DFT results

Ga2BN3 (Imm2), at 10 gigapascals / GAM (remark: doubtful: the pseudopotential, basis or grid may have caused an error) / lowest zone-center optical phonon frequency (negative if imaginary) 192.4 1/cm
Sn2ZrPbO6 (P4mm), at 2.5 GPa / SCAN / electron effective mass 0.34 mₑ